First-principles data

AlAs2In3Sb2 [No. 156], (11-20) slab, 10.9 Å thin film by PBEsol => CBM depth below vacuum 3.99 eV
Ca6SeTe5 [No. 12], (010) slab, 6.6 Å thin film by HISS => CBM depth below vacuum 2.73 eV
Ba2YNbO6 [Fm-3m], (110) surface, 5.9 Å film by r2SCAN => CBM depth below vacuum 2.45 eV
Mg2O4Zr [No. 12], (010) slab, 8.3 Å thin film by MVS => CBM depth below vacuum 2.10 eV